Computed values

ordered Rb0.75K1.25PdSSe (space group P1) by MACE-MPA-0+D3(BJ) (machine-learned potential) => S-wave velocity of the polycrystalline material 1.882 km s⁻¹, Debye temperature derived from elastic moduli 211.6 K
Cs2BaZnCdS4 (space group Cm) by PET-OMat-S (machine-learned potential) => S-wave velocity of the polycrystalline material 1.564 km s⁻¹, Debye temperature derived from elastic moduli 162.3 K